DFT results

GaAlBSb3 in Cm by DFT-PBEsol (remark: without LO-TO splitting) => ω_max(Γ) 544 cm-1
YIrGe2 in Cmcm by MACE-MPA-0 (machine-learned potential) (remark: without LO-TO splitting) => ω_max(Γ) 249 cm-1
PtCuO2 in R-3m by DFT-PBEsol (remark: without LO-TO splitting) => ω_max(Γ) 613 cm-1
CoTa2Ge2 in C2/m by MACE-MPA-0 (machine-learned potential) (remark: without LO-TO splitting) => ω_max(Γ) 329 cm-1
BaSr2Hg4 in Immm by PET-OMat-S (machine-learned potential) (remark: without LO-TO splitting) => ω_max(Γ) 101 cm-1
V2Cu in Fmmm by SG4 (remark: without LO-TO splitting) => ω_max(Γ) 305 cm-1
Co2Cu3Al3 in Pmmm by DFT-PBEsol (remark: without LO-TO splitting) => ω_max(Γ) 339 cm-1
SnCdTeSe in P4/mmm by PET-OMat-S (machine-learned potential) (remark: without LO-TO splitting) => ω_max(Γ) 124 cm-1
bromoform (CHBr3) in P63, P = 3 GPa by r²SCAN+D3(BJ) (remark: without LO-TO splitting) => ω_max(Γ) 3172 cm-1
C6H4S4 in P-1, at 2 GPa by PET-OMat-S+D3(BJ) (machine-learned potential) (remark: without LO-TO splitting) => ω_max(Γ) 3177 cm-1
Ba4NiAu in C2/m by MACE-MPA-0 (machine-learned potential) (remark: without LO-TO splitting) => ω_max(Γ) 105 cm-1
Co2Rh5Pt in I4/mmm by PET-OMat-S (machine-learned potential) (remark: without LO-TO splitting) => ω_max(Γ) 259 cm-1
CoNiPt6 in I4/mmm by MACE-MPA-0 (machine-learned potential) (remark: without LO-TO splitting) => ω_max(Γ) 226 cm-1
YRuIr in Imma by PET-MAD-S 1.6 (machine-learned potential) (remark: without LO-TO splitting) => ω_max(Γ) 229 cm-1
CsNa2Sb in R3m by SevenNet-0 (machine-learned potential) (remark: without LO-TO splitting) => ω_max(Γ) 159 cm-1
TaNbSi2 in R-3m by PET-MAD-S 1.6 (machine-learned potential) (remark: without LO-TO splitting) => ω_max(Γ) 394 cm-1
Cs2CdGeO4 in I-4 by DFT (r2SCAN) (remark: without LO-TO splitting) => ω_max(Γ) 763 cm-1
Li3ClI2 in Imm2 by DFT-PBEsol (remark: without LO-TO splitting) => ω_max(Γ) 364 cm-1
SrAu3Ga in I4mm by MACE-MPA-0 (machine-learned potential) (remark: without LO-TO splitting) => ω_max(Γ) 186 cm-1
YSc2GaC in P4/mmm by DFT-PBEsol (remark: without LO-TO splitting) => ω_max(Γ) 461 cm-1
ZrPd in P4/nmm by hybrid DFT (HSE06) (remark: without LO-TO splitting) => ω_max(Γ) 212 cm-1
Sr3Nb2TiO9 in P-3m1 by MACE-MPA-0 (machine-learned potential) (remark: without LO-TO splitting) => ω_max(Γ) 663 cm-1
MgSc2Fe in P4/mmm, +2% biaxial strain in the (001) plane, other dimensions held by SevenNet-0 (machine-learned potential) (remark: without LO-TO splitting) => ω_max(Γ) 197 cm-1
bixbyite Ni2O3 by DFT (r2SCAN) (remark: without LO-TO splitting) => ω_max(Γ) 651 cm-1
SrSbS4 in P-1 by MACE-MPA-0 (machine-learned potential) (remark: doubtful: it relaxed to a cell whose proportions differ from the given one's by over 8%; without LO-TO splitting) => ω_max(Γ) 429 cm-1
SnGe2Si13 in P-42m by SG4 (remark: without LO-TO splitting) => ω_max(Γ) 494 cm-1
Zn2PSb3 in Cmc21 by PET-OMAD-S (machine-learned potential) (remark: without LO-TO splitting) => ω_max(Γ) 304 cm-1
Ca4Ti3O10 in I4/mmm by rigid-ion Morse (force field) (remark: without LO-TO splitting) => ω_max(Γ) 760 cm-1
SrBF5 in Pmn21 by SevenNet-0 (machine-learned potential) (remark: without LO-TO splitting) => ω_max(Γ) 1136 cm-1
C4H6Cl10Si4 in P-1, at 8 GPa by r²SCAN+D3(BJ) (remark: without LO-TO splitting) => ω_max(Γ) 3134 cm-1
KHf2PbS6 in C2/c by MACE-MPA-0 (machine-learned potential) (remark: without LO-TO splitting) => ω_max(Γ) 349 cm-1
ScYAl2O6 in P-3m1 by MACE-MPA-0 (machine-learned potential) (remark: without LO-TO splitting) => ω_max(Γ) 790 cm-1